Computed values

With r2SCAN molecular dynamics, we obtain for one impact of a neutral 25 eV Ar atom on Si(100)-(2×1), with one OH and one H on each dimer, and every OH on the same side of the row, after 3.4 exchanges per nm² of OH for Cl (normal incidence, impact parameter 1.39 Å to Cl (1.9 Å above the top) and 1.74 Å to Si (0.1 Å below the top), slab at 0 K) (remark: one trajectory, not a mean) a greatest depth of the Ar (below the host's highest atom, negative above it) of 1.57 Å, a closest approach of the projectile to any Cl atom of 1.89 Å, a closest approach of the projectile to any H atom of 2.25 Å, a closest approach of the projectile to any Si atom of 1.93 Å, a greatest recoil energy of any of the slab's Si atoms of 1.57 eV and a greatest recoil energy of any of the slab's H atoms of 0.46 eV.